Simulation summary

non-crystalline Si4O5N2, reaction Si-O + NH3 → Si-NH2 + H-O of one molecule with one Si-O bond, at one 1.61 Å bond picked as typical, with the attacked Si bonded to 3 O and 1 N, and the leaving O to 2 Si at an angle of 131° to the bond | r2SCAN+rVV10 (remark: a learned potential made the glass; the attacked bond doesn't fully break) | zero-point correction to the transition-state energy (relative to the free gas and the empty glass): 0.06 eV | zero-point correction to the reaction energy (from the free gas and the empty glass): 0.14 eV
SiO2 glass with six Si atoms per OH group (represented by Si36O75H6), reaction Si-O + HF → Si-F + H-O of one molecule with one Si-O bond, at one 1.61 Å bond picked for a low transition state, with the attacked Si bonded to 4 O, and the leaving O to 2 Si at an angle of 130° to the bond | r2SCAN+rVV10 (remark: the glass is a bond-switching model; the attacked bond doesn't fully break) | zero-point correction to the transition-state energy (relative to the free gas and the empty glass): 0.01 eV | zero-point correction to the reaction energy (from the free gas and the empty glass): 0.11 eV
non-crystalline ZrO2, reaction Zr-O + H2O → Zr-OH + H-O of one molecule with one Zr-O bond, at one 2.02 Å bond picked as typical, with the attacked Zr bonded to 7 O, and the leaving O to 3 Zr at angles of 107° and 145° to the bond | r2SCAN+rVV10 (remark: a learned potential made the glass; other bonds change too; rough, as the saddle's unstable mode wasn't resolved; the attacked bond doesn't fully break) | zero-point correction to the transition-state energy (relative to the free gas and the empty glass): 0.10 eV
non-crystalline Ta3N5, reaction Ta-N + H2O → Ta-OH + H-N of one molecule with one Ta-N bond, at one 2.09 Å bond picked as typical, with the attacked Ta bonded to 5 N, and the leaving N to 4 Ta at angles of 97°, 99° and 148° to the bond | r2SCAN+rVV10 (remark: a learned potential made the glass; other bonds change too; the attacked bond doesn't fully break) | zero-point correction to the transition-state energy (relative to the free gas and the empty glass): -0.01 eV | zero-point correction to the reaction energy (from the free gas and the empty glass): 0.09 eV